Calculated properties

| crystal | case | theory | remark | log10 of the desorption rate constant in s⁻¹ at 200 °C | log10 of the desorption rate constant in s⁻¹ at 300 °C | log10 of the desorption rate constant in s⁻¹ at 400 °C |
|---|---|---|---|---|---|---|
| Rh(EtCp)(cod) adsorbed on Rh(211) | cod: 1,5-cyclooctadiene | detailed balance with unit sticking on r2SCAN+rVV10//rev-vdW-DF2 | the same calculation in rev-vdW-DF2 missed its lab check on binding energies; some starts fell apart, so it may be short-lived; the slab's lower magnetic state isn't used | -23.3 | -15.9 | -10.8 |
| Al(CH3CH(CH2)CH3)2Cl surface species on the Al-terminated (100) facet of RuAl | - | detailed balance with unit sticking on optB88-vdW//rev-vdW-DF2 | the same calculation in rev-vdW-DF2 missed its lab check on binding energies | -3.1 | 0.7 | 3.4 |
| atomic Cl adsorbed on W(110) | - | detailed balance with unit sticking on rev-vdW-DF2 | this method missed its lab check on binding energies | -30.4 | -22.6 | -17.1 |
| Cl adatom on Si-terminated PtSi(011) (b < a < c setting) | - | detailed balance with unit sticking on optB88-vdW//rev-vdW-DF2 | the same calculation in rev-vdW-DF2 missed its lab check on binding energies | -25.7 | -18.8 | -13.9 |
| SiF3I on the Si-terminated (10-12) surface of NbSi2 | - | detailed balance with unit sticking on rev-vdW-DF2 | this method missed its lab check on binding energies | 13.0 | 13.4 | 13.7 |
| Ti(CH3CH(CH3)O)4 adsorbed on Si-terminated C49-TiSi2(021) (axes a < c < b) | - | detailed balance with unit sticking on optB88-vdW//rev-vdW-DF2 | the same calculation in rev-vdW-DF2 missed its lab check on binding energies | 0.7 | 4.3 | 6.7 |
| SiF3N(CH3)2 on the Si-terminated (111) surface of NiSi2 | - | detailed balance with unit sticking on rev-vdW-DF2 | this method missed its lab check on binding energies | 12.3 | 13.0 | 13.5 |
| CF2O on the (111) surface of copper | - | detailed balance with unit sticking on r2SCAN+rVV10//rev-vdW-DF2 | the same calculation in rev-vdW-DF2 missed its lab check on binding energies | 12.7 | 12.9 | 13.1 |